crystal; case; theory; remark; result
clean (111) surface of platinum; "MoO2Cl2 adsorbed on a full inhibitor layer of pyridine (bound by pyridine → C5H4N* + ½ H2; 4.2 per nm²), less one molecule per cell,, supercell area of 1.67 nm²"; r²SCAN+rVV10; -; "d_min(Mo_molecule–Pt_surface) 2.55 Å; d_min(O_molecule–Pt_surface) 2.07 Å; height of the precursor Mo atom above the topmost heavy atom of the undisturbed layer -1.9 Å; net Bader charge on the adsorbed molecule -0.70 e"
amorphous WO3 with 4.1 OH per nm² (a model of tungsten's native oxide), carrying the product of MoF6 → MoF5* + F*; reaction MoF5* + H2 → MoHF4* + HF, 1.46 nm² periodic slab, gas held at 10 Pa; transition-state theory on rev-vdW-DF2//r²SCAN+rVV10; "not checked against measurements; a higher saddle may lie on the way; an unconfirmed saddle; one patch of a glass that a learned potential made; the precursor's own reaction is doubtful"; "log₁₀ of the net reaction rate per surface site (s⁻¹) at 150 °C, side reactions ignored -16.8; log₁₀ of the net reaction rate per surface site (s⁻¹) at 250 °C, side reactions ignored -13.1; log₁₀ of the net reaction rate per surface site (s⁻¹) at 350 °C, side reactions ignored -10.7; log₁₀ of the net reaction rate per surface site (s⁻¹) at 450 °C, side reactions ignored -8.9"
hydroxylated monoclinic ZrO2(-111), with 4.5 bridging OH per nm², carrying the product of O-H* + MoOCl4 → O-MoOCl3* + HCl; reaction MoOCl3* + H2 → MoHOCl2* + HCl, 1.33 nm² periodic slab, gas held at 10 Pa; transition-state theory on ωB97M-V//r²SCAN+rVV10; not checked against measurements; "activation energy for reaction out of the adsorbed state from the Arrhenius equation at 250 °C 1.36 eV; log10 of the forward rate constant from the adsorbed state (s⁻¹) at 250 °C -1.5; lg(k_rev/s⁻¹), T = 250 °C 7.8; log10 γ (γ = reaction probability per collision) at 250 °C -14.5"
methylated amorphous SiO2 (a model of SiOCH), with 2.8 Si-CH3 and 1.4 OH per nm², carrying the product of O-H* + Mo(C6H6)2 → O-Mo(C6H6)(C6H6·H)*; reaction Mo(C6H6)(C6H6·H)* + H2 → MoH(C6H6)* + C6H6·H2, supercell area of 1.45 nm²; r²SCAN+rVV10; "one patch of a glass that a learned potential made; the slab may have a lower form"; Mo–H bond length of the newly formed bond in the product 1.70 Å
Si(100)-(2×1), with one NH2 and one H on each dimer, and every NH2 on the same side of the row; "reaction Si-H* + Ru(EtCp)2 → Si-Ru(EtCp)* + EtCpH (Ru(EtCp)2 = bis(ethylcyclopentadienyl)ruthenium) at a full inhibitor layer of butanethiol (bound by BuSH + NH2* → C4H9S* + NH3; 3.4 per nm²), 1.18 nm² cell, gas at 10 Pa"; transition-state theory on rev-vdW-DF2//r²SCAN+rVV10; "not checked against measurements; with estimated vibrations"; "log₁₀ of the net reaction rate per surface site (s⁻¹) at 150 °C, side reactions ignored -26.1; log₁₀ of the net reaction rate per surface site (s⁻¹) at 250 °C, side reactions ignored -21.7; log₁₀ of the net reaction rate per surface site (s⁻¹) at 350 °C, side reactions ignored -18.7"
clean (110) surface of tungsten; "reaction [C5H4N]* + Ru(tmm)(CO)3 → [C5H4N]Ru(tmm)(CO)2* + CO (Ru(tmm)(CO)3 = tricarbonyl(trimethylenemethane)ruthenium) at a full inhibitor layer of pyridine (bound by pyridine → C5H4N* + ½ H2; 4.7 per nm²), less one molecule per cell,, 1.48 nm² periodic slab, gas held at 10 Pa"; transition-state theory on r²SCAN+rVV10; "not checked against measurements; a structure isn't fully relaxed; an upper limit; from a constrained structure, not a true saddle; the final products' energy is unknown; the true top may be higher; with estimated vibrations"; "log₁₀ of the net reaction rate per surface site (s⁻¹) at 150 °C, side reactions ignored -5.9; log₁₀ of the net reaction rate per surface site (s⁻¹) at 250 °C, side reactions ignored -5.4; log₁₀ of the net reaction rate per surface site (s⁻¹) at 350 °C, side reactions ignored -5.1"
amorphous HfO2 surface with an OH density of 6.7 nm⁻²; "reaction O-H* + HfCp(OMe)3 → O-Hf(OMe)3* + CpH (HfCp(OMe)3 = (cyclopentadienyl)trimethoxohafnium) at a full inhibitor layer of acetic acid (bound by AcOH + OH* → C2H3O2* + H2O; 6.7 per nm²), less one molecule per cell,, supercell area of 1.19 nm²"; r²SCAN+rVV10; "a surface atom is drawn up, over an unknown barrier; an unconfirmed saddle; one patch of a glass that a learned potential made"; "d(H–C) of the reacting pair at the TS 1.24 Å; d(Hf–O) of the reacting pair at the TS 2.07 Å; d(O–H) of the reacting pair at the TS 1.44 Å; shortest of the 5 reacting Hf–C distances at the transition state 2.79 Å; d(Hf–C)_TS, longest of 5 reacting pairs 3.47 Å"
a-Si3N4 (4.3 NH2/nm², 4.3 NH/nm²) vs. a-SiO2 (4.1 OH/nm²); initial uptake of bis(acetylacetonato)dicarbonylruthenium with no inhibitor, precursor partial pressure 10 Pa; transition-state theory on rev-vdW-DF2//r²SCAN+rVV10 (no better than guessing on published processes); "this method missed its lab check on sticking probabilities; first steps on ideal surfaces, not a film's selectivity; one patch of a glass that a learned potential made; the slab has a lower form; this approach missed its lab check on selectivity; uptake on Si3N4 may be too low; uptake on SiO2 is rough"; "base-10 logarithm of the uptake rate on Si3N4 normalized to that on SiO2 at 250 °C -1.0; base-10 logarithm of the uptake rate on Si3N4 normalized to that on SiO2 at 350 °C -1.6"
clean (110) surface of molybdenum; "H2 adsorbed on a full inhibitor layer of iodoethane (bound by EtI → C2H5* + I*; 2.6 per nm²), supercell area of 1.54 nm²"; RPBE//r²SCAN+rVV10; r2SCAN+rVV10 missed its lab check on layers' densities and losses; adsorption energy for molecular (undissociated) adsorption, negative if favourable 0.02 eV
clean (111) surface of copper; "tetrakis(dimethylamido)hafnium adsorbed on a full inhibitor layer of 1,3-diisopropylimidazol-2-ylidene (bound by IiPr → IiPr*; 1.3 per nm²), less one molecule per cell,, supercell area of 1.48 nm²"; transition-state theory on rev-vdW-DF2//r²SCAN+rVV10; "not checked against measurements; with estimated vibrations"; log10 of the molecular desorption rate constant in s⁻¹ at 150 °C 11.2
bare cubic TaN(100), distorted; "reaction HfCl4 → HfCl3* + Cl* at a full inhibitor layer of pyridine (bound by pyridine → C5H4N* + ½ H2; 5.2 per nm²), 1.54 nm² cell"; optB88-vdW//r²SCAN+rVV10; "not checked against measurements; from a constrained structure, not a true saddle; its electronic state is in doubt; the ideal slab's distortion is peculiar to this cell; the reference layer relaxed to a lower form; the top may be a constrained point on the way into the layer"; activation barrier from the adsorbed state 2.46 eV
clean (0001) surface of ruthenium; "tris(acetylacetonato)ruthenium adsorbed on a full inhibitor layer of butanethiol (bound by BuSH → C4H9S* + ½ H2; 5.7 per nm²), supercell area of 1.57 nm²"; transition-state theory on rev-vdW-DF2//r²SCAN+rVV10; "not checked against measurements; with estimated vibrations"; log10 of the molecular desorption rate constant in s⁻¹ at 150 °C 12.6
amorphous Si3N4 with 4.3 NH2 and 4.3 NH per nm²; "reaction [C6H5O]* + HfCl4 → Cl* + [C6H5O]HfCl3 at a full inhibitor layer of phenol (bound by phenol → C6H5O* + H*; 1.7 per nm²), less one molecule per cell,, 1.16 nm² cell"; ωB97M-V//r²SCAN+rVV10; "not checked against measurements; an unconfirmed saddle; its edge-sharing tetrahedra may be unusually reactive; one patch of a glass that a learned potential made; the slab has a lower form"; "transition-state level, with the zero of energy at the separated reactants 0.08 eV; activation barrier from the adsorbed state 2.22 eV"
bare Ir(111) against SiOCH (modelled by methylated amorphous SiO2 with 2.8 Si-CH3 and 1.4 OH per nm²); initial uptake of bis(ethylcyclopentadienyl)ruthenium with no inhibitor, precursor partial pressure 10 Pa; transition-state theory on r²SCAN+rVV10 (no better than guessing on published processes); "this method missed its lab check on sticking probabilities; first steps on ideal surfaces, not a film's selectivity; one patch of a glass that a learned potential made; the slab may have a lower form; this approach missed its lab check on selectivity; uptake on Ir(111) may be too high; uptake on SiOCH may be too high"; "log10 of the ratio of the uptake rate on Ir(111) to that on SiOCH at 250 °C 18.6; log10 of the ratio of the uptake rate on Ir(111) to that on SiOCH at 350 °C 15.6"
clean (0001) surface of cobalt; (1,3-cyclohexadiene)(p-cymene)ruthenium adsorbed, supercell area of 1.47 nm²; r²SCAN+rVV10; a lower, reacted state exists; adsorption energy for molecular (undissociated) adsorption, negative if favourable -1.50 eV
wurtzite CoO(0001) with 5.7 bridging OH per nm² (a model of native cobalt oxide); reaction O-H* + HfCp(NMe2)3 → O-Hf(NMe2)3* + CpH (HfCp(NMe2)3 = (cyclopentadienyl)tris(dimethylamido)hafnium), 1.40 nm² periodic slab, gas held at 10 Pa; transition-state theory on rev-vdW-DF2//r²SCAN+rVV10; "this method missed its lab check on sticking probabilities; a higher saddle may lie on the way; a lower path may exist; includes a rearrangement of the surface; this method nearly closes the oxide's gap; with estimated vibrations"; "log₁₀ of the net reaction rate per surface site (s⁻¹) at 150 °C, side reactions ignored -2.1; log₁₀ of the net reaction rate per surface site (s⁻¹) at 250 °C, side reactions ignored -2.9; log₁₀ of the net reaction rate per surface site (s⁻¹) at 350 °C, side reactions ignored -3.5; log₁₀ of the net reaction rate per surface site (s⁻¹) at 450 °C, side reactions ignored -3.8"
bare (100) face of TiN; "tricarbonyl(trimethylenemethane)ruthenium adsorbed on a full inhibitor layer of 1-octanethiol (bound by OctSH → C8H17S* + ½ H2; 5.6 per nm²), less one molecule per cell,, supercell area of 1.78 nm²"; r²SCAN+rVV10; "its electronic state is in doubt; the reference layer relaxed to a lower form"; "shortest H···H distance between the molecule and an inhibitor 2.18 Å; height of the precursor Ru atom above the topmost heavy atom of the undisturbed layer 1.7 Å; net Bader charge on the adsorbed molecule -0.02 e"
SiC (4H polytype, (0001) surface, one OH bound to each top Si); reaction O-H* + Mo(PhEt)2 → O-Mo(PhEt)(PhEt·H)* (Mo(PhEt)2 = bis(ethylbenzene)molybdenum), supercell area of 0.98 nm²; HSE06-D3(BJ)//r²SCAN+rVV10; "r2SCAN+rVV10 missed its lab check on barriers; a lower path may exist; crowded by its periodic images; on the hexagonally stacked one of this polytype's two terraces"; transition-state level, with the zero of energy at the separated reactants 1.64 eV
clean (111) surface of rhodium; "MoO2Cl2 adsorbed on a full inhibitor layer of butanethiol (bound by BuSH → C4H9S* + ½ H2; 7.0 per nm²), less one molecule per cell,, 0.99 nm² periodic slab, gas held at 10 Pa"; transition-state theory on rev-vdW-DF2//r²SCAN+rVV10; "not checked against measurements; its electronic state is in doubt; r2SCAN+rVV10's magnetism here may be an artefact; the reference layer relaxed to a lower form; with estimated vibrations"; log₁₀ of the equilibrium fractional surface coverage of the undissociated molecule at 400 °C, reactions excluded -8.7
hydroxylated rutile SnO2(110), with 4.7 terminal OH and 4.7 bridging OH per nm²; "reaction O-[C3H9Si]* + MoO2Cl2 → O-MoO2Cl* + [C3H9Si]Cl at a full inhibitor layer of (dimethylamino)trimethylsilane (bound by SiMe3(NMe2) + H* → SiC3H9* + C2H7N; 2.3 per nm²), 1.29 nm² cell"; r²SCAN+rVV10; "an unconfirmed saddle; sensitive to the slab's thickness"; "d(Si–Cl) of the reacting pair at the TS 2.56 Å; d(Mo–O) of the reacting pair at the TS 2.05 Å; d(Si–O) of the reacting pair at the TS 2.07 Å; d(Mo–Cl) of the reacting pair at the TS 2.66 Å"
amorphous InGaZnO4 surface with an OH density of 6.9 nm⁻²; MoOCl4 adsorbed, 1.16 nm² periodic slab, gas held at 10 Pa; transition-state theory on r²SCAN+rVV10; "not checked against measurements; includes a rearrangement of the surface; one patch of a glass that a learned potential made; the adsorbed molecule has a nearly broken bond; the slab has a lower form"; log₁₀ of the equilibrium fractional surface coverage of the undissociated molecule at 250 °C, reactions excluded 0.0
pristine Cu(111) compared with an amorphous Si3N4 surface carrying 4.3 NH2 and 4.3 NH groups per nm²; initial uptake of bis(acetylacetonato)dioxomolybdenum with no inhibitor, precursor partial pressure 10 Pa; transition-state theory on r²SCAN+rVV10 (no better than guessing on published processes); "this method missed its lab check on sticking probabilities; first steps on ideal surfaces, not a film's selectivity; one patch of a glass that a learned potential made; the slab has a lower form; this approach missed its lab check on selectivity; uptake on Cu(111) may be too high; uptake on Si3N4 may be too low"; "log10 of the ratio of the uptake rate on Cu(111) to that on Si3N4 at 150 °C 1.2; log10 of the ratio of the uptake rate on Cu(111) to that on Si3N4 at 250 °C 2.2; log10 of the ratio of the uptake rate on Cu(111) to that on Si3N4 at 350 °C 3.0"